Simulation summary

EAM (force field) gives TaCo₂Cu [No. 123] (remark: doubtful: it relaxed to a cell whose proportions differ from the given one's by over 8%) a shear modulus (Hill average) of 75.14 GPa, a Young's modulus (Hill average) of 201.6 GPa, an elastic constant C11 of 261.3 GPa, an elastic constant C12 of 173.0 GPa, an elastic constant C13 of 188.7 GPa and an elastic constant C33 of 286.3 GPa.
DFT (PBEsol) gives RbPtO6Cl [P312] a shear modulus (Hill average) of 29.95 GPa, a Young's modulus (Hill average) of 77.96 GPa, an elastic constant C11 of 195.1 GPa, an elastic constant C12 of 92.33 GPa and an elastic constant C13 of 17.96 GPa.